HSE06 run on Fe5Co3 in Im-3m finished: net magnetic moment μ = 2.5 μ_B/atom
HSE03 run on (001)-oriented Ta2Mn surface in I4/mmm, d_slab = 4.8 Å finished: net magnetic moment μ = 0.2 μ_B/atom
vdW-DF-cx run on (001)-oriented Ba2VO4 surface in I4/mmm, d_slab = 6.6 Å finished: net magnetic moment μ = 0.1 μ_B/atom
PBEsol+U run on (001)-oriented CaMnF6 surface in Fm-3m, d_slab = 4.0 Å finished: net magnetic moment μ = 0.4 μ_B/atom
PBEsol run on (100)-oriented FePdNi surface in I4mm, d_slab = 5.2 Å finished: net magnetic moment μ = 1.3 μ_B/atom
HSEsol run on (10-10)-oriented MoCo5 surface in P-62m, d_slab = 3.8 Å finished: net magnetic moment μ = 1.8 μ_B/atom
HSE06 run on AgFeRh4Ga2 in P4/mmm finished: net magnetic moment μ = 0.6 μ_B/atom
PBEsol run on (110)-oriented CoCuInBi surface in Pmc21, d_slab = 16.1 Å finished: net magnetic moment μ = 0.2 μ_B/atom
r2SCAN+SOC run on potassium chromium disulfide (KCrS2) in P-3m1 finished: net magnetic moment μ = 0.7 μ_B/atom
PBEsol run on (110)-oriented HfIrCoAl surface in F-43m, d_slab = 4.3 Å finished: net magnetic moment μ = 0.0 μ_B/atom
r²SCAN run on (101)-oriented Ir2Co surface in I4/mmm, d_slab = 10.3 Å finished: net magnetic moment μ = 0.8 μ_B/atom
PBEsol+SOC run on CsCaMnCl6 in C2 finished: net magnetic moment μ = 0.4 μ_B/atom
PBEsol+SOC run on CoRhF6 in R-3 finished: net magnetic moment μ = 0.5 μ_B/atom
PBEsol+SOC run on YNp3Sb4 in Pm-3m finished: net magnetic moment μ = 1.3 μ_B/atom
HSE06 run on Sr2IrO3, (100) film, about 7 Å thick (on the ordered crystal's own axes), with Cu for the outermost Ir (remark: doubtful) finished: net magnetic moment μ = 0.1 μ_B/atom
optPBE-vdW run on (110)-oriented MnNi2Al3 surface in P4/mmm, d_slab = 4.0 Å finished: net magnetic moment μ = 0.5 μ_B/atom
HSE06 run on (001)-oriented CoNi4 surface in I4/m, d_slab = 6.9 Å (remark: doubtful: the cells may be in different spin or electronic states, so their differences needn't come from the stated change) finished: net magnetic moment μ = 1.1 μ_B/atom
LDA run on MnPt4Fe2Co3 in P2/m finished: net magnetic moment μ = 1.5 μ_B/atom
GAM run on CoPt8 in I4/mmm, (110) surface, 5.8 Å film finished: net magnetic moment μ = 0.6 μ_B/atom
r2SCAN+D3(BJ)-ATM run on (11-20)-oriented BaMoF6 surface in R-3m, d_slab = 3.7 Å finished: net magnetic moment μ = 0.2 μ_B/atom
r2SCAN+rVV10 run on (101)-oriented Mn3Fe4 surface in I4/mmm, d_slab = 8.2 Å (remark: doubtful: the cells may differ in a second way, such as a distortion that only some of them made, so their differences needn't come from the stated change) finished: net magnetic moment μ = 3.3 μ_B/atom
r2SCAN+rVV10 run on (100)-oriented Zr2Co2Au surface in P4/mbm, d_slab = 3.4 Å finished: net magnetic moment μ = 0.2 μ_B/atom
PBEsol run on Ta2VO6 in P42/mnm, (100) surface, 9.5 Å film (remark: not the ground state) finished: net magnetic moment μ = 0.3 μ_B/atom
HSE12 run on (110)-oriented WMo2Co2 surface in I4mm, d_slab = 8.8 Å finished: net magnetic moment μ = 0.5 μ_B/atom
r2SCAN+D3(BJ) run on TiVO4 in I41md, (100) surface, 9.7 Å film finished: net magnetic moment μ = 0.2 μ_B/atom
HSE06 run on MnFeB3 in Cmcm finished: net magnetic moment μ = 1.1 μ_B/atom
vdW-DF-C09 run on (11-20)-oriented Ir2RhCo3 surface in P3m1, d_slab = 7.9 Å finished: net magnetic moment μ = 0.9 μ_B/atom
r²SCAN run on hexagonal Mn3Ge in P63/mmc finished: net magnetic moment μ = 2.6 μ_B/atom [observed: Mn3Ge (D0_22, I4/mmm): saturation moment per atom = 0.23 μB (298 K, composition Mn3.4Ge)]
HSE06 run on Fe2CuAl3, (110) film, about 8 Å thick, with Mn for the outermost Cu finished: net magnetic moment μ = 1.1 μ_B/atom
optB86b-vdW run on RuIr2Co2, (0001) film, about 10 Å thick (on the ordered crystal's own axes), with Ag for the outermost Ir finished: net magnetic moment μ = 0.5 μ_B/atom
PBEsol run on (11-20)-oriented PdNiCu2 surface in R-3m, d_slab = 7.8 Å finished: net magnetic moment μ = 0.1 μ_B/atom
MVS run on Hf8Ru2CoRh in I4/mmm finished: net magnetic moment μ = 0.1 μ_B/atom